- reaction HNO(g) + e⁻ → NH⁻(g) + O(g): CCSD(T)//ωB97X-D3(BJ) (remark: not checked against measurements) thermodynamic energy threshold E_thr at 0 K 4.72 eV
- Ta(NH₂)I₂* + H* → Ta(NH₂)I* + HI* on the N-terminated ε-TaN(101̄1) surface: harmonic transition-state theory on rev-vdW-DF2 (remark: this method missed its lab check on barriers; a much lower path may exist; no saddle, and the path may rise further) log10 of the forward reaction rate per site in s⁻¹ at unit coverages and 200 °C -17.3, log10 of the forward reaction rate per site in s⁻¹ at unit coverages and 300 °C -12.0, log10 of the forward reaction rate per site in s⁻¹ at unit coverages and 400 °C -8.2, log10 of the site-normalized backward rate constant in s⁻¹ at unit coverages, 300 °C 4.6
- unsaturated Si bond (backing atoms Ge, Ge, O) in the vicinity of the boundary between HfO₂/SiO₂ and Si₀.₇₅Ge₀.₂₅(001) constrained to the Si in-plane lattice parameter, 0.4 Å into the Si0.75Ge0.25 from interface 4, the lower (001) face of Si0.75Ge0.25 against SiO2, total charge 0, reaction: Si• + H2O → Si-OH + H: LC-ωPBE (remark: one path at one site in one model; the molecule starts bonded to another atom; the released atom ends up bonded, not free; more than one step, with one saddle converged; not checked against measurements) forward activation energy 1.92 eV
- Al(C₂H₅)(acac) adsorbed on Al/Rh-terminated RhAl(110), acac: acetylacetonate: rev-vdW-DF2 (remark: this method missed its lab check) ΔE_f [Al(s), CH₄(g), H₂O(g), H₂(g) reference] 2.91 eV
- pristine (001) facet of C54-type TiSi₂, Al atom (in C2H6AlCl; bonded to 2 C and Cl, and to 2 Si and 2 Ti of the surface) of reacted AlMe2Cl (inserted into a surface bond), adsorbed at an areal density of 0.64/nm²: r2SCAN+rVV10 (remark: the thin slab distorts; the surface is metastable, as it has a lower form; other products may be lower) minimum bond distance r_min(Al–C) 2.04 Å, max. Al-C bond distance 2.07 Å, length of the Al–Cl bond 2.43 Å, shortest Al–Si bond length to the surface 2.61 Å, max. Al-Si bond length (adsorbate-substrate) 2.65 Å, shortest Al–Ti bond length to the surface 2.89 Å
- molybdenum disilicide, (4 3 -3) surface, C11b structure, unreconstructed, vicinal to (110): r2SCAN+rVV10 on rescaled PBEsol geometries (remark: not checked against measurements) specific surface energy 2.74 J/m^2
- amorphous InGaZnO4, Ga atom (neighbours O at 1.85, 1.85 and 1.88 Å; nearest metal Zn at 2.69 Å; 1.95 Å from the defect) with the most spin in its sphere at an O vacancy (charge +1; the missing O was bonded to 1 In, 1 Ga and 1 Zn; nearest metals Zn at 1.9 Å, Ga at 2.0 Å, In at 2.6 Å, Ga at 2.6 Å and In at 2.9 Å): DFT-r2SCAN (remark: a learned potential made the glass; it may ionize in a larger cell; this form is never the stable one in HSE06) integrated s spin density within the atom's PAW sphere 0.104 electrons, atomic p spin population (PAW sphere) 0.112 electrons, spin-up minus spin-down d occupation in the atom's PAW sphere 0.007 electrons
- molybdenum (Im3̄m, No. 229), randomly placed Si atoms on Mo sites, 6.0 defects per 100 lattice sites: LDA on PBEsol geometries density of states at the Fermi level 0.57 states/(eV atom)
- CHCOH* → CCOH* + H* on Ru(0001): r2SCAN+rVV10//rev-vdW-DF2 (remark: not checked against measurements) reaction energy for separately adsorbed reactants and products -0.06 eV
- SiO₂/4H-SiC structure with polar interfaces, interstitial H (charge +1; 4.5 Å into the 4H-SiC from the interface at the Si face (0001) of 4H-SiC; nearest its centre are H at 0.0 Å, C at 1.1 Å and Si at 1.7 Å) in a stack: PBEsol on HSE06 geometries (remark: atoms' shifts narrowly missed their lab check; one small model of the interface) defect-induced C 1s XPS binding energy shift in the initial-state approximation for the one atom of the higher-valued of 2 types located 2.6 Å from the center of the defect 0.68 eV, defect-induced initial-state Si 2p core-level shift for one atom 2.7 Å from the defect center 0.49 eV, defect-induced initial-state Si 2p core-level shift for one atom 2.8 Å from the defect center 0.48 eV, mean initial-state C 1s core-level shift (CLS) in binding energy due to the defect for 2 atoms at 2.9 Å from its centre 0.42 eV, defect-induced initial-state C 1s core-level shift for one atom 3.0 Å from the defect center 0.69 eV, mean initial-state Si 2p core-level shift (CLS) in binding energy due to the defect for 2 atoms at 3.1 Å from its centre 0.46 eV
- one Al atom on free-standing pristine monolayer 1H-TaS2: rev-vdW-DF2 (remark: not checked against measurements) through-sheet diffusion barrier from where the atom lands 3.32 eV
- a-In-Zn-O (cation ratio In:Zn = 1:3), In atom (neighbours O at 2.11, 2.18, 2.19 and 2.27 Å; nearest metal Zn at 3.01 Å; 2.17 Å from the defect) with the most spin in its sphere at an O vacancy (charge +1; the missing O was bonded to 2 In and 1 Zn; nearest metals Zn at 1.8 Å, In at 2.2 Å, In at 2.3 Å, Zn at 3.2 Å and Zn at 3.3 Å): LAK on r2SCAN geometries (remark: not checked against measurements; a learned potential made the glass; it may ionize in a larger cell; the isotropic part lacks core polarization; this form is never the stable one in HSE06) ¹¹⁵In isotropic hyperfine coupling constant 3696 MHz, weakest principal hyperfine coupling to the indium-115 nucleus 3616 MHz, middle eigenvalue of the In-115 hyperfine matrix (ordered by magnitude) 3626 MHz, largest-magnitude principal value of the ¹¹⁵In hyperfine tensor 3848 MHz
- β-silicon nitride, B_Si–Oᵢ, charge -1, atom: N with 1 O at 1.52 Å, 1 B at 1.65 Å and 2 Si at 1.79 to 1.87 Å, 1.5 Å from the defect: HSE06 ΔSCF on r2SCAN geometries (remark: such values missed their lab check) N 1s core-level shift relative to the same site in the perfect crystal 1.49 eV, N 1s core-level binding energy shift relative to the average over N sites in the perfect crystal 1.59 eV
- an isolated pair of neutral V and Y atoms, lowest electronic state found, spin-unrestricted: scalar-relativistic CCSD(T) (remark: unlike r2SCAN's) number of excess majority-spin electrons at a distance of 2.2 Å 6
- NH(ad) on Ir(211) precovered with the same species at an areal density of 9.1 nm⁻², 1.09 nm² of surface per periodic cell: rev-vdW-DF2 (remark: this method missed its lab check on clean surfaces) E_f (vs. NH₃(g), H₂(g)) 0.79 eV, ΔE_ads relative to the clean surface (positive = weaker adsorption) 1.22 eV
- oxidation of the Si–Ge bond in Si(OSiH₃)₂(GeH₃)-GeH₃ (a cluster model of native-oxide-covered SiGe) by aqueous peracetic acid, 3 extra explicit H2O, [etchant] = 1 M, multistep oxidation pathway: ωB97M-V/C-PCM//B3LYP-D4 (remark: this method missed its lab check; in ωB97M-V/SMD it lies below a neighboring minimum, so is no barrier from that side) relative Gibbs energy of TS1 (Si-O bond forming and H transfer, 25 °C, separated reactants taken as zero) 80.7 kJ/mol
- free-standing slab model of the (110) surface of polar orthorhombic Pmn2_1 HfO₂ containing 3 cation layers, indexed with a = 3.4 Å, b = 5.1 Å, c = 3.8 Å, no adsorbates: r2SCAN+rVV10 (remark: not checked against measurements) average bond length in cation layer 1 from the surface (averaged over both surfaces) 2.114 Å, average bond length in cation layer 2 from the surface (averaged over both surfaces) 2.124 Å
- wurtzite Ga0.75Sc0.25N with La on 2.08% of the cation sites, stress-free, one quasi-random Ga35Sc12LaN48 cell: DFT-r2SCAN (remark: the same calculation in r2SCAN+rVV10 missed its lab check) optical dielectric constant normal to the c-axis 5.77, high-frequency dielectric constant parallel to the c axis 5.90
- an O vacancy in a stack of monoclinic ZrO2(010) between TiN(001) electrodes, 2.0 Å from the electrode's outer plane at interface 2, at a site bonded to 1 Ti + 2 Zr, 9.2×10¹³ per cm²: DFT-HSE06 (remark: one site in one model) number of electrons transferred from the defect to the electrode (Bader) 0.56
- electron-induced loss of a singly charged hydrogen cation from gas-phase SiHF₂Cl leaving neutral SiF₂Cl and 2 free electrons: ωB97M-V//ωB97X-D3(BJ) (remark: not checked against measurements) thermodynamic energy threshold E_thr at 0 K 17.61 eV
- wurtzite GaN with Sc on 33.3% of the cation sites, with the dopants filling adjacent basal planes in turn, stress-free, Ga32Sc16N48 cell, single domain: r2SCAN+rVV10 (remark: not checked against measurements) C11 293 GPa, C12 124 GPa, C13 115 GPa, C33 290 GPa, C44 58 GPa
- second transition state in the aqueous cleavage of the Si-F bond of Si(OSiH3)2(OH)-F (a cluster model of fluorinated SiO2) by water, 3 further explicit waters, in pure water, associative path; at this point: 3 H transfers: ωB97M-V/SMD//B3LYP-D4 Wiberg index of the scissile Si–F bond to the leaving group 0.45, q_IAO(central Si) 1.90 e, leaving F atom charge (IAO) -0.64 e
- one Nb atom on free-standing pristine monolayer InSe: RPBE on r2SCAN+rVV10 geometries (remark: not checked against measurements; a trap on the path costs more to leave; the highest hop lies on one face, not in the crossing) through-sheet diffusion barrier from where the atom lands 0.00 eV
- deprotonation of aqueous [Fe(H₂O)₆]³⁺ to give [Fe(OH)(H₂O)₅]²⁺ and H⁺: ωB97M-V/SMD//B3LYP-D4 with no outer waters and a literature proton hydration energy (remark: this method missed its lab check; the method's mean absolute error on like measurements is 4.1 log units) pK_a at 25 °C -8.8, Δ_rG° at 25 °C -50.5 kJ/mol